First-principles data

We ran r²SCAN on Ba₂SrIn₂As₄ [C2/m] and found that its formation energy from the elements is -1.1 eV/atom. When Zr₅Ru [C2/m] is calculated with optB88-vdW (remark: doubtful: it includes the strain energy of another functional's geometry), the formation energy from the elements is -0.2 eV/atom. When ordered Hf₁.₅Zr₁.₅In₄ [Amm2] is calculated with PET-MAD-S 1.6 (machine-learned potential), the formation energy from the elements is -0.2 eV/atom. We ran r²SCAN on Ga₂SiSe [I4̄2d] and found that its formation energy from the elements is -0.3 eV/atom. We ran MACE-MPA-0 (machine-learned potential) on SrAlSiH [P3m1] and found that its formation energy from the elements is -0.5 eV/atom. We ran vdW-DF-cx on In5CPN3 [Cm] (remark: doubtful: it includes the strain energy of another functional's geometry) and found that its formation energy from the elements is 0.4 eV/atom. We ran PET-OMAD-S (machine-learned potential) on AgAuSn₈ [P2/c] and found that its formation energy from the elements is -0.1 eV/atom. We ran GGA-PBEsol on Rh₃Ni [Pmmm] and found that its formation energy from the elements is 0.0 eV/atom. When Ag9Cu [P4/mmm] is calculated with LDA (remark: doubtful: it includes the strain energy of another functional's geometry), the formation energy from the elements is 0.0 eV/atom. When Cd2Zn2Se3Te [Pm] is calculated with WC (remark: doubtful: it includes the strain energy of another functional's geometry), the formation energy from the elements is -0.5 eV/atom. We ran vdW-DF-C09 on SrCaSi [F4̄3m] (remark: doubtful: it includes the strain energy of another functional's geometry) and found that its formation energy from the elements is -0.5 eV/atom. When Ag₈P [I4/mmm] is calculated with PET-OMat-S (machine-learned potential), the formation energy from the elements is 0.1 eV/atom.